KNb2Se4 (space group P-3m1) by r2SCAN -> formation energy per atom -1.10 eV per atom
ZrSiSe (space group P4/nmm) by LDA -> formation energy per atom -1.20 eV per atom
SrGaGeH (space group P3m1) by r2SCAN+rVV10 -> formation energy per atom -0.61 eV per atom
Cs2CaHf11N16 (space group P-3m1), no spin by r2SCAN -> formation energy per atom -1.72 eV per atom